Calculated properties

GaRu3Y4 in P4/mmm, tetragonal | r2SCAN | volume 20 Å³ per atom
Ni9Ti2Hf in P4/mmm, tetragonal | r2SCAN | quadrupole coupling size (Ti) 0.438 MHz | highest NQR line (Ti) 0.094 MHz
Mn8N in I4/mmm, tetragonal | r2SCAN | electrons per atom (filled shells, Mn 3d) 5.6 | band centre from the Fermi level (filled shells, Mn 3d) -3.47 eV | electrons per atom (filled shells, N 2p) 4.4 | band centre from the Fermi level (filled shells, N 2p) -6.03 eV
calcium niobium oxynitride (CaNbO2N) in P21/c, monoclinic | HSE06 | computed band gap 1.8 eV [observed: CaNbO2N (Pnma): optical gap = 1.9 eV (powder, diffuse reflectance onset)]
Au4Sr2GeSi3 in P-4m2, tetragonal | r2SCAN | absorption of a small sphere in water (400 to 700 nm) 23 μm²/μm³ | absorption of a small sphere in water (700 to 1350 nm) 6.0 μm²/μm³
Rh2Ca3 in R-3, rhombohedral | r2SCAN | colour CIELAB (L*) 75 | colour CIELAB (a*) 0.00 | colour CIELAB (b*) 2 | colour CIELAB (C*) 2
Ga3Cu4PtLa2 in P-4m2, tetragonal | r2SCAN | states at the Fermi level per eV per atom of its element (La 5d) 0.80 | states at the Fermi level per eV per atom of its element (La 4f) 0.097 | states at the Fermi level per eV per atom of its element (Pt 5d) 0.31 | states at the Fermi level per eV per atom of its element (Cu 3d) 0.14 | states at the Fermi level per eV per atom of its element (Ga 4s) 0.058 | states at the Fermi level per eV per atom of its element (Ga 4p) 0.68
ReMnPb2O6 in C2/m, monoclinic | r2SCAN+U | states at Fermi level with spin-orbit coupling 0.26 per eV per atom